Simulation summary

[MS1] ZrNb3Ti2Ge4 (space group #38) (remark: doubtful: it includes the strain energy of another functional's geometry): energy of mixing from Zr2TiGe2 and Nb2TiGe2 in the P4/mbm structure = -0.712 meV/atom
[TPSS] ZrNbTiGe2 (space group #65) (remark: doubtful: it includes the strain energy of another functional's geometry): energy of mixing from Zr2TiGe2 and Nb2TiGe2 in the P4/mbm structure = 2.521 meV/atom